According to r2SCAN+rVV10//rev-vdW-DF2, the reaction AlH(N(CH3)2)2* → Al(N(CH3)2)2* + H* on Al-terminated Ni2Al3(10-11) (remark: this method puts whole depositions too far uphill) has a reaction energy with each species adsorbed separately of 0.30 eV.

According to RPBE//rev-vdW-DF2, the reaction SiClI2* → SiClI* + I* on Sc/Si-terminated ScSi(010) (axes c < a < b) (remark: not checked against measurements) has a reaction energy with each species adsorbed separately of -1.14 eV.

According to RPBE//rev-vdW-DF2, the dissociation of adsorbed CH₃N into adsorbed CH₃ and N on Ni/Si-terminated NiSi(010) (b < a < c setting) (remark: not checked against measurements) has a reaction energy with each species adsorbed separately of -0.34 eV.

According to rev-vdW-DF2, the reaction CH3OH* → CH3* + OH* on Ir(211) precovered with 1.6 hfac per nm² (1.82 nm² cell, hfac: hexafluoroacetylacetonate) (remark: not checked against measurements) has a reaction energy with each species adsorbed separately of -0.58 eV.

At the PBE0-D3(BJ) on r2SCAN+rVV10 geometries level, the reaction La-O + CH3OH → La-OCH3 + H-O of one molecule with one La-O bond in LaAlO₃ (amorphous) (one 2.37 Å La–O bond selected for low product energy, attacked La with 6 O neighbours, leaving O with 4 La neighbours at 96°, 115° and 138° to the bond) (remark: the same calculation in r2SCAN+rVV10 missed its lab check on reaction energies; a learned potential made the glass; other bonds change too; the search is unsure in glasses with a metal; the molecule splits at another bond first; the attacked bond doesn't fully break) shows an overall reaction energy from the free gas molecule and guest-free glass to the product (negative if downhill) of -1.38 eV.

According to r2SCAN+rVV10//rev-vdW-DF2, the surface reaction CH₂N_ads → CH₂_ads + N_ads on single-crystal Pt(111) (remark: not checked against measurements) has a reaction energy with each species adsorbed separately of 0.25 eV.

At the optB88-vdW//rev-vdW-DF2 level, the dissociation step *CH₃OH → *CH₃ + *OH on F/Ru(0001) with 11.8 F atoms per nm² already on the surface (supercell area of 1.02 nm²) (remark: not checked against measurements) shows a reaction energy with each species adsorbed separately of 1.26 eV.

According to RPBE//r2SCAN+rVV10, the etch step (*O)2(*SiF)SiF + F(g) → (*O)2SiF2 + *SiF• (F• breaking the Si-Si dimer bond; O inserted in two of its back bonds) on mono-F-terminated Si(100)-(2×1) (one F bonded to each dimer atom) (1.18 nm² supercell) (remark: not checked against measurements) has a ΔE_rxn (separated reactants → product) of -3.96 eV.

At the RPBE//rev-vdW-DF2 level, CH₂N* dissociating to HCN* + H* on Al/Cu-terminated η2-CuAl(001) (b < c < a) (remark: not checked against measurements) shows a reaction energy with each species adsorbed separately of 0.66 eV.

According to r2SCAN+rVV10, the reaction W-O + H2O → W-OH + H-O of one molecule with one W-O bond in amorphous WO3 (at one 1.94 Å bond picked as typical, with the attacked W bonded to 6 O, and the leaving O to 2 W at an angle of 121° to the bond) (remark: this method missed its lab check on reaction energies; a learned potential made the glass; other bonds change too; its cells are open ones, with large voids; the search is unsure in glasses with a metal) has an overall reaction energy from the free gas molecule and guest-free glass to the product (negative if downhill) of 0.23 eV.

According to HSE06-D3(BJ)//r2SCAN+rVV10, the etch step (*Sb)2GaF → the surface without it + GaF(g) (GaF leaving; once the site has reacted with 1 HF) on adsorbate-free GaSb(110) (1.58 nm² supercell) (remark: not checked against measurements) has an energy of reaction with the products at infinite separation of 1.76 eV and a reaction energy of the product desorption step of 1.18 eV.

According to rev-vdW-DF2, the reaction CHCCHCCHC* → CHCCHCCH* + C* on Rh(100) (remark: not checked against measurements) has a reaction energy with each species adsorbed separately of -0.25 eV.